Computed values

r2SCAN predicts that Hf2RhZn [Fm-3m] has a D$_{calc}$ of 12.39 g/cm^3, an average nearest-neighbour interatomic distance of 2.838 angstrom, a unit-cell parameter a of 6.554 angstrom and a mean Hf-site bond distance (CN = 8) of 2.838 angstrom. MS-B86bl predicts that Hf$_{2}$TiS$_{3}$Se$_{3}$ [R3, No. 146] has a harmonic average of the effective mass of holes over crystal directions of 0.266 mₑ. PBEsol+SOC gives intermetallic Mn$_{2}$CoGa [F-43m, No. 216] an electronic density of states near the Fermi level (within about 0.2 eV) of 1.161 states/eV per atom, a largest on-site spin moment of 3.147 μB and a highest atom-resolved orbital moment m$_{L}$ in absolute value of 0.061 μB. AM05 gives intermetallic Mn$_{2}$CoSn [F-43m, No. 216] (-1% biaxial strain in the (111) plane) an electronic density of states near the Fermi level (within about 0.2 eV) of 1.335 states/eV per atom and a Fermi-surface average of v$_{F}$ of 2.108 10⁵ m/s.